Computed values

Crystal; Space group; System; Method; Remark; Result
SrPt₂As; #122; -; GGA-PBEsol; -; DOS near EF (about ±0.2 eV) 0.336 states/eV per atom
PbLa2Se3; P-3m1; -; GGA-PBEsol; -; DOS near EF (about ±0.2 eV) 0.439 states/eV per atom
CoNiAs; #216; -; r²SCAN; -; "DOS near EF (about ±0.2 eV) 0.746 states/eV per atom; Fermi velocity averaged over the Fermi surface 3.143 10⁵ m/s; shear modulus (VRH average) 50.28 GPa; Hill Young's modulus EH 138.2 GPa; elastic constant C44 78.53 GPa; VRH Poisson's ratio 0.374"
Sc₂TaCo; #44; -; HSE; -; "DOS near EF (about ±0.2 eV) 0.453 states/eV per atom; Fermi velocity averaged over the Fermi surface 4.533 10⁵ m/s"
TiRh₅; #65; -; GGA-PBEsol; -; DOS near EF (about ±0.2 eV) 1.058 states/eV per atom
Ir₃Al; #140; pressure: 10 GPa; GGA-PBEsol; -; DOS near EF (about ±0.2 eV) 0.744 states/eV per atom
SrMoO₃; #74; -; OFR2; doubtful; DOS near EF (about ±0.2 eV) 0.401 states/eV per atom
FePd₂Rh; #119; -; HSE; -; "DOS near EF (about ±0.2 eV) 0.550 states/eV per atom; spin polarization near EF -57.65 %; maximum site-projected spin moment 3.611 μ_B"
Sn₃S₃Se₂Te; #156; ε_biax = +1.6% in the (0001) plane, all other strains zero; HSE06+D3(BJ); doubtful: the average over energy may be far from the value at the Fermi level itself, and can even change the other way; DOS near EF (about ±0.2 eV) 0.078 states/eV per atom
Sc₂AuTl; #123; -; r²SCAN; -; "DOS near EF (about ±0.2 eV) 0.717 states/eV per atom; Fermi velocity averaged over the Fermi surface 3.871 10⁵ m/s; shear modulus (VRH average) 33.67 GPa; Hill Young's modulus EH 89.64 GPa; elastic constant C11 123.5 GPa; elastic constant C12 67.78 GPa"
Co₄ZnGaN₂; #187; -; HSE; -; DOS near EF (about ±0.2 eV) 0.188 states/eV per atom
Ba₂Cu₂PAs; #187; -1.5% isotropic strain within the (101̄0) plane; SCAN+rVV10; -; DOS near EF (about ±0.2 eV) 0.089 states/eV per atom
La₂NiAl₄Ge₂; #139; ε_biax = +2.4% in the (100) plane, all other strains zero; GGA-PBEsol; -; "DOS near EF (about ±0.2 eV) 0.508 states/eV per atom; strain-induced change in total energy 13.41 meV/atom; mean biaxial stress (tension positive) 4.351 GPa"
Bi2Te3-type In₂Te₃; -; shear strain of +6.75% between the [11̄00] and [112̄0] directions; TM; -; DOS near EF (about ±0.2 eV) 0.292 states/eV per atom
PdNiSi₂; #11; pressure: 6 GPa; r²SCAN; -; DOS near EF (about ±0.2 eV) 0.290 states/eV per atom
V₄AuAlB₂; #187; -; r²SCAN; -; "DOS near EF (about ±0.2 eV) 0.432 states/eV per atom; shear modulus (VRH average) 96.74 GPa; Hill Young's modulus EH 244.9 GPa; elastic constant C11 298.6 GPa; elastic constant C12 107.6 GPa; elastic constant C13 111.3 GPa"